First-principles data

| Formula | Space group | System | Functional | Remark | Result |
|---|---|---|---|---|---|
| HfSe₂S | P2₁/m | (100) face, top layer Se, then Hf | r²SCAN+rVV10 | - | shift of the outer Se atoms toward the vacuum, relative to the slab midplane 0.05 angstrom |
| monoclinic ZrO₂ | - | scandium–fluorine defect pair (Sc(Zr)–Fᵢ) | DFT (r2SCAN) | Sc_Zr–F_i can rearrange into a lower defect; F_i can rearrange into a lower defect | binding energy E_b for (Sc(Zr)–Fᵢ)′′ formed from Sc(Zr)′ + Fᵢ′ (positive = bound) -0.08 eV |
| CuP₂Se | Pbca | iodine-for-selenium substitution (I(Se)) | DD-RSH-CAM | - | (+1/0) charge transition level above the VBM 0.69 eV; (+1/0) charge transition level below the CBM 0.83 eV |
| monoclinic SiAs | C2/m | Ge on As's site, site 4i at 0.33 0 0.33 | r²SCAN+rVV10 with HSE06 band edges | - | zero-phonon line (ZPL) for electron capture at q = 0 1.25 eV; Franck–Condon relaxation energy on electron trapping by the 0 charge state 0.29 eV; average vibrational quantum for electron capture by a centre of charge 0 29 meV; Huang–Rhys factor (lower bound) for electron capture in the 0 charge state 10.0; classical barrier for electron capture by multiphonon emission at a center of charge 0 0.81 eV; emission peak energy for radiative electron capture in charge state 0 0.96 eV |
| V2WO8 | Cm | interstitial H, in the growth that favours it most | r²SCAN with HSE06 band edges | further charges may be stable | defect formation energy with E_F halfway between the VBM and CBM -0.93 eV |
| natrite (Na₂CO₃) | - | (101) face, top layer NaCO₂, then O | DFT (r2SCAN) | - | γ_surf 0.44 J m-2 |
| monoclinic HfO₂ | - | iron diffusing interstitially, q=0, unpaired electrons: 2 | CCSD(T) embedded in RPA+ | The program warned of embedding_open_shell_cut and embedding_orbital_count_uncertain; this method missed its lab check | (1 0 0) in-plane migration barrier 2.48 eV |
| Nd₂HgO₄ | C2/m | (311) face, top layer 0.5 O (out of NdO), then half a plane of Hg, O, NdO₀.₅ (out of NdO) and NdO | DFT (r2SCAN) | - | γ_surf 0.90 J m-2 |
| w-AlN | - | (101̄0) face, top layer AlN, then AlN | DFT (r2SCAN) | - | γ_surf 2.42 J m-2 |
| Y3NiIr2In3 | P-62m | dilute Cu solute | DFT (r2SCAN) | it replaces Ir; with a chemical potential of -1.14 eV for the replaced atom | ΔH_sol (elemental solute reference) -0.28 eV |
| cubic KY₃F₁₀ | - | barium-for-potassium substitution (Ba(K)), in the growth that favours it most | r²SCAN with HSE06 band edges | - | defect formation energy of the +1 charge state for E_F at the valence band edge -7.44 eV; defect formation energy of the -1 charge state for E_F at the valence band edge 8.57 eV |
| Tm(OH)2Cl | Pnma | - | r²SCAN+rVV10 | - | basal spacing of the crystal 6.27 angstrom; shortest interlayer contact 2.44 angstrom |
| Ag2BeGeSe4 | I-4 | Ho substituting for Ag, 2c position, (x, y, z) = (0, 0.5, 0.25), growth chemical potentials minimizing the defect's E_form | r²SCAN with HSE06 band edges | further charges may be stable | defect formation energy with E_F halfway between the VBM and CBM 2.11 eV |
| La₂RuIr₃P₄ | P4̄m2 | (001) face, top layer La, then Ir | DFT (r2SCAN) | - | E_vac − E_F 2.63 eV |
| Ba₃Cr₂MoO₉ | P6₃/mmc | (101̄2) face, top layer half a plane of Ba, then BaO₂ | r²SCAN+U | - | μ_loc (topmost Cr atoms) 2.16 μB |
| BeP₂ | C2/c | (001) face, top layer BeP, then 2 P, from the bulk band edges | DFT (r2SCAN) | - | electron affinity 3.92 eV |